| formula | symmetry | functional | remark | result |
|---|---|---|---|---|
| scheelite-type CaF₄Zn | - | PET-MAD corrected by r2SCAN | - | size of the change of volume on melting 5 %; heat of fusion per mass 336 kJ/kg |
| GaGePdRhU | P4/nmm, no. 129 | r²SCAN | the magnetic order is undecided | largest atomic moment 2.44 μB; magnetisation 0.36 T; size of the spin polarisation at Fermi level 15 %; lead of parallel spins over the best other order 0.0 meV per magnetic atom |
| Ag₂Se₄SiSr | I-42m, no. 121 | HSE06 | - | theoretical least direct gap 1.78 eV; density 5.30 g/cm³; energy above competing phases -20 meV/atom |
| NaLa2AuO4 | C222 | r²SCAN | - | formation energy -2.55 eV per atom |